With DFT-r2SCAN, we obtain for substitutional Ge on the Pb site (6-fold site) in Pd$_{3}$Pb$_{2}$Se$_{2}$ in R$\bar{3}$m (1 in 8) an average DOS within approximately ±0.4 eV of the Fermi level of 0.353 states/eV per atom.

With DFT-r2SCAN, we obtain for TiMnCoGa in F$\bar{4}$3m (remark: doubtful) an average DOS within approximately ±0.4 eV of the Fermi level of 0.750 states/eV per atom, a spin polarization ratio near the Fermi energy of -34.72 % and a maximum local spin moment of 3.629 μ_B.

Calculations on Mg$_{4}$HfZrPb$_{2}$ in P4/mmm with DFT (LDA) yield an average DOS within approximately ±0.4 eV of the Fermi level of 0.514 states/eV per atom.

With DFT-PBEsol, we obtain for substitutional Ni on the Co site in Heusler MnCo$_{2}$Ge (1 in 16) an average DOS within approximately ±0.4 eV of the Fermi level of 0.445 states/eV per atom, a spin polarization ratio near the Fermi energy of 35.96 % and a maximum local spin moment of 3.066 μ_B.

Calculations on Ca2AuAg in Fm-3m with DFT-HSE06 yield an average DOS within approximately ±0.4 eV of the Fermi level of 0.537 states/eV per atom.

With DFT (LDA), we obtain for a neutral C interstitial in Ba$_{4}$Ag$_{3}$Cu in Pmm2 (32-atom cell) an average DOS within approximately ±0.4 eV of the Fermi level of 0.653 states/eV per atom.

Calculations on NbRu3Si2 in P4/mmm with DFT-HSE06 (remark: doubtful) yield an average DOS within approximately ±0.4 eV of the Fermi level of 0.387 states/eV per atom.

Calculations on ZrRhGa in P-62m with HSEsol (remark: doubtful: the cell's symmetry or starting geometry may have kept it from a lower structure) yield an average DOS within approximately ±0.4 eV of the Fermi level of 0.417 states/eV per atom.